Task: estimate the HSE12 result for TiNiAl₄ [P2/c] (remark: doubtful: it includes the strain energy of another functional's geometry).
Answer: energy relative to the ordered F222 structure -64.53 meV per atom